Calculated properties

Pt7In3 [C2/m] / r²SCAN / V/N: 16.6 Å3/atom
Sc3Au2Ag [P4/mmm, No. 123] / HSE06 (remark: doubtful: it includes the strain energy of another functional's geometry) / formation enthalpy: -0.67 eV per atom
Al4NP2As [Pmm2, No. 25] / GFN1-xTB (tight binding) / V/N: 18.9 Å3/atom
RuIn3 [P4_2/mnm, No. 136], [100] axis strained by +1%, remaining dimensions unchanged / HSE06 / average nearest-neighbor distance ⟨d_NN⟩: 2.673 Å / shortest In–neighbor distance in the first coordination shell: 2.655 Å / maximum distance from In to its first-shell neighbors: 2.793 Å
Ti2SnPtS8 [P2/m], +0.5% biaxial strain in the (001) plane / rev-vdW-DF2 / DOS near E_F (about ±0.4 eV): 0.247 states/eV per atom / strain energy per atom: 0.342 meV per atom / half-trace of the in-plane stress tensor (compression negative): 0.692 GPa
CrMoN2 [P4/mmm, No. 123] / MACE-MPA-0 (machine-learned potential) / formation enthalpy: -0.26 eV per atom
CrGa3 [I4/mmm, No. 139], lattice fixed to that of CrAl3 / HSE06 / DOS near E_F (about ±0.2 eV): 0.414 states/eV per atom / spin polarization P close to the Fermi level: 21.76 % / largest single-site spin moment (m_max): 3.631 μ_B
Sn3Pb2Si3 [P3m1, No. 156], pressurized to 3 GPa / r²SCAN / a-axis length: 4.325 Å / lattice constant c: 14.27 Å / volumetric mass density: 6.138 g/cm^3 / average nearest-neighbor distance ⟨d_NN⟩: 2.594 Å / shortest Pb–neighbor distance in the first coordination shell: 2.645 Å / maximum distance from Pb to its first-shell neighbors: 2.872 Å
Ba2LiO2F [R-3m] / SevenNet-0 (machine-learned potential) / C44: 8.57 GPa / Voigt-Reuss-Hill Poisson ratio ν_VRH: 0.382 / longitudinal sound velocity v_l (polycrystalline): 3.919 km s⁻¹ / shear sound speed (polycrystalline): 1.712 km s⁻¹ / Debye characteristic temperature from elastic data: 203.0 K
RuIr4Si5 [Cmmm, No. 65] / MVS / DOS near E_F (about ±0.2 eV): 0.267 states/eV per atom
Ru3Ga [Pm-3m, No. 221] / LDA / formation enthalpy: 0.17 eV per atom
TaTiCo6 [Pmm2, No. 25] / BEEF-vdW / DOS near E_F (about ±0.2 eV): 1.077 states/eV per atom / spin polarization P close to the Fermi level: -53.98 % / largest single-site spin moment (m_max): 0.990 μ_B
Hf4MoCN4 [I4mm, No. 107] / r²SCAN / formation enthalpy: -1.52 eV per atom
CoAgCu6 [Pmm2, No. 25] / PET-OMat-S (machine-learned potential) / bulk modulus B: 138 GPa
FeCo3B4 [Pm], -2.25% uniaxial strain along [010], other dimensions held / PBEsol / total magnetic moment per atom: 0.11 μ_B/atom
KGe6 [Cmcm, No. 63] / PBEsol / DOS near E_F (about ±0.4 eV): 0.321 states/eV per atom
Ba2La2Cu2Se3S3 [Pm, No. 6], under biaxial strain of +4.5% in the (001) plane / PET-MAD-S 1.6+D3(BJ) (machine-learned potential) / strain energy per atom: 30.69 meV per atom / half-trace of the in-plane stress tensor (compression negative): 3.628 GPa
KLiSn4Br10 [I422, No. 97], lattice fixed to that of KLiSn4I10 / r²SCAN / average nearest-neighbor distance ⟨d_NN⟩: 2.866 Å / d_avg (Br site to first-shell neighbours): 3.025 Å
In2BiTe [P4/mmm, No. 123] / HSE06 / V/N: 30.1 Å3/atom
TiAl4 [I4/m, No. 87] / r²SCAN / DOS near E_F (about ±0.2 eV): 0.609 states/eV per atom / G_VRH: 47.51 GPa / polycrystalline Young's modulus (Hill): 123.8 GPa / C11: 139.0 GPa / C12: 101.2 GPa / C13: 72.88 GPa
Ba4Ge3O10 [I4/mmm, No. 139] / SOGGA11 (remark: doubtful: it includes the strain energy of another functional's geometry) / formation enthalpy: -1.78 eV per atom
BaNiF6 [R-3m], +4.5% biaxial strain in the (0001) plane / r²SCAN-L (remark: doubtful) / effective mass of electrons: 2.43 m_e
In4Al2NAs5 [P3m1, No. 156] / r²SCAN / V/N: 24.2 Å3/atom
ZnAlPSe [R3m, No. 160] / optPBE-vdW (remark: without LO-TO splitting) / highest optical phonon frequency at Γ: 418 cm-1